First-principles data

YSc2AlN4 (P2/m), -3% uniaxial strain along [010] by PET-OMAD-S (machine-learned potential) → energy relative to the unstrained cell 11.58 meV/atom, uniaxial stress, positive in tension -11.65 GPa
ordered ScSbS₁.₅Te₁.₅, nanosheet by SCAN → ionization potential 5.23 eV